Simulation summary

DFT-r2SCAN run on hexagonal NbAlO3 (P-6m2) finished: magnetization M = 0.00 μ_B/atom
DFT-r2SCAN run on Ge2SiO6 (P-421m) finished: magnetization M = 0.00 μ_B/atom
DFT-r2SCAN run on monoclinic CoSr4N3 (P21/c) finished: magnetization M = 0.00 μ_B/atom
r2SCAN+rVV10 run on monoclinic IrNbAlTe5 (P21/m) finished: magnetization M = 0.00 μ_B/atom